Simulation summary

| Formula | Symmetry | Method | net spin moment [μ_B/atom] |
|---|---|---|---|
| BiCo5Zr12 | No. 71 | DFT (r2SCAN) | 0.22 |
| Li3CrV4O8 | C2/m | r²SCAN+U | 0.19 |
| CuSc3Sn3 | No. 12 | DFT (r2SCAN) | 0.03 |
| Ba2KP | No. 160 | r²SCAN+rVV10 | 0.19 |